Calculated properties

PBE+D3(BJ) predicts that a sheet of rhombohedral Sb2Se3 in R-3m (2 layers) has a cleavage energy Ecl of 0.4 J m⁻².

PET-OMat-S+D3(BJ) (machine-learned potential) gives a sheet of BiSbTe3 in R3m (3 layers) a cleavage energy Ecl of 0.4 J m⁻².

PBE+D3(BJ) predicts that a two-dimensional structure of NbYSe4 in P2/m (1-layer-thick film) has a cleavage energy Ecl of 0.5 J m⁻².

PBE+D3(BJ) gives a two-dimensional structure of SnZrSSe3 in Cm (2L) a cleavage energy Ecl of 0.4 J m⁻².